DFT results

When Ac5TlAl5 [P-6m2] is calculated with DFT-r2SCAN, the electrons per atom (filled shells, Ac 6d) is 2.3, the band centre from the Fermi level (filled shells, Ac 6d) is -1.97 eV, the electrons per atom (filled shells, Ac 5f) is 0.3, the band centre from the Fermi level (filled shells, Ac 5f) is -2.00 eV, the electrons per atom (filled shells, Tl 6s) is 1.3 and the band centre from the Fermi level (filled shells, Tl 6s) is -6.44 eV.
When K3NaOsO6 [R-3c, rhombohedral] is calculated with DFT-r2SCAN, the electrons per atom (filled shells, K 3p) is 6.0, the band centre from the valence band top (filled shells, K 3p) is -11.61 eV, the electrons per atom (filled shells, Os 5d) is 4.6, the band centre from the valence band top (filled shells, Os 5d) is -5.30 eV, the electrons per atom (filled shells, O 2p) is 4.9 and the band centre from the valence band top (filled shells, O 2p) is -1.76 eV.
We ran DFT-r2SCAN on YB12H12 [C2/c, monoclinic] and found that its electrons per atom (filled shells, Y 4d) is 1.8, its band centre from the valence band top (filled shells, Y 4d) is -3.92 eV, its electrons per atom (filled shells, B 2p) is 2.3, its band centre from the valence band top (filled shells, B 2p) is -6.67 eV, its electrons per atom (filled shells, H 1s) is 0.9 and its band centre from the valence band top (filled shells, H 1s) is -6.86 eV.
When ZrCu8In3 [R3m, rhombohedral] is calculated with DFT-r2SCAN, the electrons per atom (filled shells, Zr 4d) is 3.2, the band centre from the Fermi level (filled shells, Zr 4d) is -2.82 eV, the electrons per atom (filled shells, Cu 3d) is 9.7, the band centre from the Fermi level (filled shells, Cu 3d) is -3.41 eV, the electrons per atom (filled shells, In 5s) is 1.2 and the band centre from the Fermi level (filled shells, In 5s) is -6.26 eV.
When SrIn [Fdd2] is calculated with DFT-r2SCAN, the electrons per atom (filled shells, In 5s) is 1.4, the band centre from the Fermi level (filled shells, In 5s) is -5.26 eV, the electrons per atom (filled shells, In 5p) is 2.8 and the band centre from the Fermi level (filled shells, In 5p) is -1.49 eV.
We ran DFT-r2SCAN on Pd2CuAs [Fm-3m] and found that its electrons per atom (filled shells, As 4p) is 3.5 and its band centre from the Fermi level (filled shells, As 4p) is -4.74 eV.
We ran DFT-r2SCAN on ScPd2Sb [I4/mmm, tetragonal] and found that its electrons per atom (filled shells, Sc 3d) is 1.8, its band centre from the Fermi level (filled shells, Sc 3d) is -2.92 eV, its electrons per atom (filled shells, Pd 4d) is 9.4, its band centre from the Fermi level (filled shells, Pd 4d) is -3.57 eV, its electrons per atom (filled shells, Sb 5s) is 1.5 and its band centre from the Fermi level (filled shells, Sb 5s) is -10.51 eV.
When PdSbO4 [Cmmm, orthorhombic] is calculated with DFT-r2SCAN, the electrons per atom (filled shells, O 2p) is 5.0 and the band centre from the Fermi level (filled shells, O 2p) is -4.68 eV.
We ran DFT-r2SCAN on Y2RhGeSi [C2/m, monoclinic] and found that its electrons per atom (filled shells, Ge 4p) is 2.9, its band centre from the Fermi level (filled shells, Ge 4p) is -3.04 eV, its electrons per atom (filled shells, Si 3p) is 3.1 and its band centre from the Fermi level (filled shells, Si 3p) is -2.75 eV.
When C5H6N4O3 [P21/c] is calculated with r2SCAN+rVV10, the electrons per atom (filled shells, C 2p) is 2.2, the band centre from the valence band top (filled shells, C 2p) is -6.54 eV, the electrons per atom (filled shells, H 1s) is 0.6, the band centre from the valence band top (filled shells, H 1s) is -6.98 eV, the electrons per atom (filled shells, O 2p) is 4.5 and the band centre from the valence band top (filled shells, O 2p) is -4.12 eV.
When Fe5Sn(PO4)6 [R3, rhombohedral] is calculated with r2SCAN+U, the electrons per atom (filled shells, Fe 3d) is 5.7, the band centre from the valence band top (filled shells, Fe 3d) is -6.17 eV, the electrons per atom (filled shells, Sn 5s) is 0.6, the band centre from the valence band top (filled shells, Sn 5s) is -9.63 eV, the electrons per atom (filled shells, Sn 5p) is 0.9 and the band centre from the valence band top (filled shells, Sn 5p) is -7.08 eV.
We ran DFT-r2SCAN on MnCo3Ga2 [Cmmm] and found that its electrons per atom (filled shells, Mn 3d) is 5.7, its band centre from the Fermi level (filled shells, Mn 3d) is -2.39 eV, its electrons per atom (filled shells, Co 3d) is 7.9, its band centre from the Fermi level (filled shells, Co 3d) is -1.88 eV, its electrons per atom (filled shells, Ga 4s) is 1.1 and its band centre from the Fermi level (filled shells, Ga 4s) is -7.56 eV.